Computed values

Q: What does DFT-PBEsol give for an In(Ag) center in SrMg4AgZn2 (R-3m) (substitution level 1/4)?
A: The ΔE_sub is 0.28 eV.

Task: estimate the DFT-r2SCAN result for Pt3In (0001) (P63/mmc) (film thickness 11.5 Å).
Answer: calculated band gap Eg 0.00 eV
Measurements on bulk Pt3In (Cu3Au type, Pm-3m) find a band gap of 0 eV (a metal, no gap).

Q: What does r2SCAN+SOC give for a Ge(Ga) center in Sc4RuCu2Ga (R-3m) (substitution level 1/4)?
A: The electronic density of states near the Fermi level (within about 0.4 eV) is 0.565 states/eV per atom.

Q: What does DFT-r2SCAN give for LaTa2Fe3 (P4/mmm)?
A: The length of lattice vector a is 3.056 Å, the lattice parameter c is 10.31 Å, the density is 11.53 g/cm^3, the mean NN distance is 2.623 Å and the minimum nearest-neighbour distance is 2.502 Å.

Task: estimate the DFT-HSE06 result for a Fe(Bi) center in Ta3Bi2S6 (P63/mcm) (substitution level 1/8) (remark: doubtful: the k-mesh, or the interpolation on it, may be too coarse).
Answer: net magnetic moment of the simulation cell (spin only) 3.476 Bohr magnetons

Q: What does BEEF-vdW give for Mg3Zn4Se7 (R3m)?
A: The calculated largest spacing between adjacent energy levels near the Fermi level is 1.620 eV and the calculated occupied-unoccupied gap is 1.620 eV.

Q: What does rMS-RPBEl give for La3YPt8 (Cm)?
A: The electronic density of states near the Fermi level (within about 0.4 eV) is 0.482 states/eV per atom.

Q: What does WC give for a V(Al) (q = 0) center (next to 3 As and 1 Sb) in Ga2AlAs2Sb (Pm) (24-atom supercell, elemental reference states) (remark: doubtful: it includes the strain energy of another functional's geometry)?
A: The defect formation enthalpy ΔHf is 2.76 eV.